First-principles data

Within HSE06 (relaxed in HSE06), missing oxygen atom in amorphous In-Ga-Sn oxide with In, Ga and Sn in the atomic ratio 1:1:1 (mean over sites, Fermi level at the conduction band minimum, against ½O2) (remark: a learned potential made the glass; not checked against measurements) is found to have a formation energy (charge +2) of 2.42 eV. Within vdW-DF2, isopropyl alcohol (IPA) on a clean Pt(111) surface (coverage 0.94 per nm², intact) (remark: the same calculation in r2SCAN+rVV10 missed its lab check) is found to have an adsorption energy (negative if bound) of -0.56 eV. Within harmonic transition-state theory on optB88-vdW//rev-vdW-DF2, SiH2I2* dissociation to SiH2I* + I* on the (10-12) face of Si-terminated NbSi2 carrying 7.8 CH3O per nm² (1.53 nm² cell) (remark: the same calculation in rev-vdW-DF2 missed its lab check on clean surfaces' barriers; the surface itself rearranges; the layer rearranges into a higher form than its reference, and a lower one may exist; an adsorbed state may be short-lived; the saddle has no imaginary mode on a rigid slab) is found to have a log10 of the backward rate constant in s⁻¹ (300 °C, per site at unit coverages) of -5.1. SiH(NMe2)3 adsorbed on fluorinated rutile TiO2(110), with 5.2 terminal F and 5.2 bridging F per nm² (coverage 0.87 per nm², intact) was studied in r2SCAN+rVV10 in VASP (remark: not checked against measurements; the gap nearly closes, so it's sensitive to the cell and method; depends on the slab's thickness; the surface is metastable, as it has a lower form; at best metastable, as a reacted form is lower in r2SCAN+rVV10), where its adsorption energy (negative if bound) equals -1.22 eV. In at the Mo(110)/α-quartz SiO2(0001) coincidence interface with O-terminated SiO2 (most stable interstitial site, one solute atom per 1.19 nm², matched at 17:6 surface cells, rotated by 4.7°, SiO2 strained by -0.9% and -4.3%) was studied in r2SCAN meta-GGA (remark: not checked against measurements; an idealized interface, with no sites tried inside the SiO2; the partner has distorted), where its segregation energy from a substitutional site in bulk Mo (negative if bound) equals -0.88 eV. Ta in an interstitial position (Ta_i) in Al7BN8 (Cm) (an ordered alloy) was studied in r2SCAN with HSE06 band edges (remark: a lower state may be missing; the guest may have taken a host atom's site; spin-orbit coupling matters here, and is left out; less sure for a partly filled d or f shell; an unsure finite-size correction; the host's gap may be too narrow), where its transition level above valence band (+5/+3) equals 0.76 eV, its transition level below conduction band (+5/+3) equals 4.33 eV, its transition level above valence band (+3/+2) equals 2.70 eV and its transition level below conduction band (+3/+2) equals 2.39 eV. The etch step (*Si)2SiBr2 → the surface without it + SiBr2(g) (SiBr2 leaving; once the site has reacted with 1 HBr) on (2×1)-reconstructed Si(100) surface with each dimer atom capped by a single H (1.18 nm² cell) was studied in rev-vdW-DF2//r2SCAN+rVV10 (remark: r2SCAN+rVV10 missed its lab check on desorption), where its reaction energy (to the separated products) equals 2.97 eV. An O atom (bonded to 4 Zn; 3.51 Å from the defect) at an O vacancy (charge 0; the missing O was bonded to 4 Zn; nearest metals Zn at 1.5 Å, Zn at 1.5 Å, Zn at 1.9 Å, Zn at 2.4 Å and Zn at 3.4 Å) in amorphous Ga-Zn oxide (Ga:Zn = 1:5) was studied in HSE06 on r2SCAN geometries (remark: such values missed their lab check; a learned potential made the glass), where its quadrupole coupling C_Q of ¹⁷O equals 3.23 MHz. Within collision-limit rate theory on PW6B95-D3(BJ)//ωB97X-D3(BJ), the bimolecular gas-phase exchange Ti(CH3)2Br2 + Al(CH3)3 → Ti(CH3)3Br + Al(CH3)2Br (remark: not checked against measurements; no saddle was found, and the real rate may be far lower) is found to have a log10 of an upper bound on the rate constant in cm³ molecule⁻¹ s⁻¹ (100 °C, high-pressure limit) of -11.7, a log10 of an upper bound on the rate constant in cm³ molecule⁻¹ s⁻¹ (200 °C, high-pressure limit) of -11.0, a log10 of an upper bound on the rate constant in cm³ molecule⁻¹ s⁻¹ (300 °C, high-pressure limit) of -10.6 and a log10 of an upper bound on the rate constant in cm³ molecule⁻¹ s⁻¹ (400 °C, high-pressure limit) of -10.3. Within LAK on r2SCAN geometries, an H on metal at an O vacancy holding two H (charge +2) in amorphous In-Ga oxide (In:Ga = 1:2) (remark: such values missed their lab check, which had only other elements; a learned potential made the glass; some sites aren't minima in HSE06; some sites include a lasting rearrangement of the glass) is found to have a size of the quadrupole coupling C_Q of ²H (mean over 8 sites) of 0.070 MHz, a size of the quadrupole coupling C_Q of ²H (lowest of 8 sites) of 0.039 MHz, a size of the quadrupole coupling C_Q of ²H (highest of 8 sites) of 0.095 MHz, a scatter (1σ) of the size of the quadrupole coupling C_Q of ²H (over 8 sites) of 0.018 MHz, a size of the quadrupole coupling C_Q of ²H (mean over the 3 sites where it's bonded to 1 Ga) of 0.080 MHz and a size of the quadrupole coupling C_Q of ²H (mean over the 3 sites where it's bonded to 2 Ga) of 0.065 MHz. Within HSE06 hybrid DFT, Ag on Al's site in α-Al2O3 (R-3c) (charge -1, spin 1/2, about C1 symmetry, nucleus: O with 3 Al at 1.79 to 1.91 Å and 1 Ag at 2.08 Å, 2.08 Å from the atom with the most spin) is found to have an isotropic ¹⁷O hyperfine coupling a of -20.9 MHz, an axial ¹⁷O hyperfine coupling b (A∥ = a + 2b) of -11.4 MHz, a quadrupole coupling eQVzz/h of ¹⁷O of 1.88 MHz, a field-gradient asymmetry η of 0.76, a net spin on the atom (in its Voronoi cell) of 0.059 electrons and a net s spin on the atom (in its PAW sphere) of 0.003 electrons. migration of Si along a Σ3 [1-10](111) symmetric tilt grain boundary in fcc-Cu was studied in DFT (PBEsol) (remark: the same calculation in r2SCAN missed its lab check), where its activation energy including any defect formation (along [1-10]) equals 1.88 eV, its activation energy including any defect formation (along [11-2]) equals 1.88 eV, its activation energy in the easiest direction minus the bulk's equals 0.01 eV and its activation energy in the easiest direction minus the bulk's, plus the segregation energy equals -0.01 eV. Within HSE06 ΔSCF on r2SCAN+rVV10 geometries, a surface Hf atom (bonded to 6 O, and to P of the adsorbate; 1.1 Å below the adsorbate-free surface's top heavy atom) beside intact adsorbed PH3 on hydroxylated monoclinic HfO2(001) surface (7.6 bridging OH/nm²) (coverage 0.95 per nm²) (remark: its lab check passed, but had no case like this; its calibration, in a metal, may not carry over; less sure for a transition metal in a compound) is found to have a core-level Hf 4f7/2 binding energy (from the vacuum level of the adsorbate-free surface, calibrated to one measured line) of 21.35 eV. interstitial H near the interface of Al2O3 on In-terminated InAs(001) (0.9 Å into the amorphous Al2O3 from interface 2, the lower cation-terminated (001) face of InAs against Al2O3, bonded to 1 O at charge +1, bonded to 1 Al at charge -1) was studied in HSE06 hybrid DFT (remark: one site in one model; shallow levels aren't counted; includes a wider rearrangement of the stack), where its stable charge across the gap of InAs equals 1 e. Within r2SCAN+rVV10//rev-vdW-DF2, cyclo[C(CH2CH3)(O)CHCHCHCH]* → cyclo[C(CH2CH3)(O)CHCCHCH]* + H* on Ir(100) (remark: not checked against measurements) is found to have a reaction energy (each species adsorbed separately) of 0.24 eV. Within r2SCAN meta-GGA, Zn substituting for Zr in amorphous ZrB2 (mean over sites) (remark: not checked against measurements; a learned potential made the glass; some hops differ from the host atom's; sites were chosen for an easy hop of the host's atom) is found to have a binding energy to a neighbouring Zr vacancy (positive if they attract) of 0.32 eV. Within r2SCAN meta-GGA, a Zn atom (bonded to 4 O at 1.95 to 2.02 Å) in amorphous ternary oxide containing indium and zinc in a mole ratio of 1 to 2 (defect-free, quenched sample 5) (remark: such values missed their lab check; a learned potential made the glass) is found to have a quadrupole coupling C_Q of ⁶⁷Zn of -11.7 MHz and a field-gradient asymmetry η of 0.72. Within r2SCAN+rVV10//rev-vdW-DF2, SiH2CH3 adsorbed on the Cp-precovered, Co/Si-terminated CoSi(100) surface (1.9 Cp/nm²) (1.56 nm² cell) (remark: the same calculation in rev-vdW-DF2 missed its lab check on clean surfaces; the slab's lower magnetic state isn't used) is found to have a formation energy (against CH4(g), SiH4(g) and H2(g)) of -1.25 eV. the activated complex in the gas-phase protolytic reaction between BBr3 and CH3C(O)OH that yields BBr2OC(CH3)(O) and HBr (singlet path) was studied in ωB97X-D3(BJ), where its magnitude of the imaginary frequency equals 344 cm-1 and its total Hirshfeld charge on the first reactant's atoms equals -0.13 e. the reaction Zr(N(CH3)2)3* → Zr(N(CH3)2)2* + N(CH3)2* on Al-terminated D023-ZrAl3(110) was studied in harmonic transition-state theory on RPBE//rev-vdW-DF2, where its log10 of the forward rate constant in s⁻¹ (200 °C) equals 2.6, its log10 of the forward rate constant in s⁻¹ (300 °C) equals 4.3, its log10 of the forward rate constant in s⁻¹ (400 °C) equals 5.6 and its log10 of the backward rate constant in s⁻¹ (300 °C, per site at unit coverages) equals -0.6. Within r2SCAN meta-GGA, a Zn atom (bonded to 4 O at 1.92 to 2.01 Å) in amorphous In-Zn oxide (In:Zn = 1:3) (defect-free, quenched sample 7) (remark: such values missed their lab check; a learned potential made the glass) is found to have a quadrupole coupling C_Q of ⁶⁷Zn of 14.4 MHz and a field-gradient asymmetry η of 0.88. The Hf–vacancy complex (Hf_Y–Vac_Y) in cubic yttrium(III) oxide (Ia-3) (charge -1, spin 1/2, on the Y site with 6 O at a mean 2.28 Å and the Y site with 6 O at a mean 2.28 Å, about C1 symmetry, nucleus: Y with 6 O at 2.21 to 2.37 Å, 2.28 Å from the atom with the most spin) was studied in r2SCAN on HSE06 geometries (remark: this charge is never the stable one; the isotropic part lacks core polarization), where its isotropic ⁸⁹Y hyperfine coupling a equals 7.76 MHz and its axial ⁸⁹Y hyperfine coupling b (A∥ = a + 2b) equals -0.18 MHz. SiHCl3(ads) on Si-terminated t-WSi2(112) (O precoverage = 12.9 nm⁻²) (1.24 nm² cell) was studied in rev-vdW-DF2 (remark: the surface itself rearranges; may include a further rebuilding of the surface), where its longest Cl-Si bond length within the adsorbate equals 2.07 Å and its Si-H bond length within the adsorbate equals 1.47 Å. Within r2SCAN on HSE06 geometries, the Al–S complex (Al_Ge–S_Ge) in germanium-I (at the measured lattice, charge 0, spin 1/2, about C3v symmetry, nucleus: Ge with 4 Ge at 2.45 Å, 7.92 Å from the atom with the most spin, mean of 6 alike) (remark: the cell is far too small for this state; sensitive to the k-mesh) is found to have a net spin on the atom (in its Voronoi cell) of 0.009 electrons. An ordered monolayer of the carboxylic acid C13H10O2 (R-COOH → RCOO* + ½ H2, R = biphenyl-4-yl) on clean nickel (111) surface (3.21 molecules per nm², 1 per cell) was studied in rev-vdW-DF2 (remark: this kind of calculation missed its lab check), where its monolayer thickness (from the uncoated surface's top atom to the molecules', not counting H) equals 9.0 Å. Within DFT (PBEsol), diffusion of the pair of substitutional Sb and a vacancy on Si sites along the (101) twin boundary in C54 TiSi2 (with a the shortest axis and c the longest) (remark: not checked against measurements) is found to have a migration barrier (along [010]) of 2.01 eV, a migration barrier (along [-101]) of 1.64 eV, a migration barrier in the easiest direction minus the bulk's of 0.64 eV and a migration barrier in the easiest direction minus the bulk's, plus the segregation energy of -0.48 eV. Within DD-PBE0 on HSE06 geometries, Mo on Ga's site in wurtzite GaN (P63mc) (charge +1, spin 1, about C3v symmetry, nucleus: N with 3 Ga at 1.98 Å and 1 Mo at 2.02 Å, 2.02 Å from the atom with the most spin) is found to have an isotropic ¹⁴N hyperfine coupling a of -2.47 MHz, an axial ¹⁴N hyperfine coupling b (A∥ = a + 2b) of -1.04 MHz, a quadrupole coupling eQVzz/h of ¹⁴N of -0.23 MHz and a net spin on the atom (in its Voronoi cell) of 0.074 electrons. Within LAK on r2SCAN geometries, hexagonal wurtzite CdS (P6₃mc) containing 2.8×10²⁰ Al per cm³ on Cd sites, 1.39% of them (periodic array of neutral dopants, at the undoped r2SCAN+rVV10 lattice, no spin-orbit coupling) (remark: the same calculation in HSE06 missed its lab check) is found to have a computed change in the band gap (undoped host with as many electrons in jellium) of 0.000 eV, a rise of the absorption edge (undoped host with as many electrons in jellium) of 0.715 eV, an optical effective mass (undoped host with as many electrons in jellium) of 0.317 m_e and a unscreened plasma energy (undoped host with as many electrons in jellium) of 1.10 eV. Within DFT (PBEsol), an adsorbed molybdenum cluster of 6 atoms on clean α-MoO3(010) (lowest form found, unreacted with the surface) (remark: the same calculation in r2SCAN+rVV10 missed its lab check; an atom lies within the surface; includes a change of depth between the clusters; a larger cell may hold a lower, longer shape) is found to have an energy to split into adsorbed clusters of 4 and 2 atoms of -1.18 eV. Within r2SCAN ΔSCF, an In atom (with a share of the trapped electrons; neighbours O at 2.07, 2.12, 2.27 and 2.43 Å; nearest metal Zn at 2.56 Å; 2.67 Å from the defect) at interstitial H (charge -1; as a hydroxyl; nearest metals Zn at 2.4 Å, Zn at 2.5 Å, In at 2.7 Å, In at 2.9 Å and In at 3.0 Å) in amorphous In-Ga-Zn-O (In:Ga:Zn = 2:1:2) (remark: not checked against measurements; a learned potential made the glass; it may ionize in a larger cell; metals trap two of the electrons, and in HSE06 such forms are almost never as stable as charge +1; includes a lasting rearrangement of the glass; without the cell's charged background, about 0.2 eV higher per unit of positive charge) is found to have a core-level In 3d binding-energy shift (relative to its element's mean in the defect-free film) of -0.77 eV. Within r2SCAN meta-GGA, an O atom (bonded to 4 In; 3.87 Å from the defect) at interstitial H (charge -1; as a hydroxyl; nearest metals In at 2.5 Å, In at 2.7 Å, In at 2.8 Å, In at 2.9 Å and In at 2.9 Å) in amorphous In2O3 (remark: such values missed their lab check; a learned potential made the glass; it may ionize in a larger cell; metals trap two of the electrons, and in HSE06 such forms are almost never as stable as charge +1; includes a lasting rearrangement of the glass) is found to have a quadrupole coupling C_Q of ¹⁷O of -1.78 MHz and a field-gradient asymmetry η of 0.33. Within harmonic transition-state theory on rev-vdW-DF2, the surface reaction Mo((CH3)3CN)2(N(CH3)2)2* -> Mo(CH3C(CH2)(CH3)N)((CH3)3CN)(N(CH3)2)2* + H* on CO/Mo(321) at 5.4 CO per nm² (1.67 nm² cell) (remark: this method missed its lab check on clean surfaces' barriers; may be too fast, as any rise to the separated fragments isn't counted) is found to have a log10 of the forward rate constant in s⁻¹ (200 °C) of 7.9, a log10 of the forward rate constant in s⁻¹ (300 °C) of 8.8, a log10 of the forward rate constant in s⁻¹ (400 °C) of 9.5 and a log10 of the reaction probability per collision from the gas (300 °C, if the layer doesn't block it) of 0.0.